Calculated properties

Lu2Fe2O3Se2 (I4/mmm, no. 139) by HSE06 → max. atomic spin moment ms 3.351 μB
antiperovskite Sc3InN (Pm-3m) by r2SCAN+SOC → DOS within ~0.2 eV of EF 0.474 states/eV per atom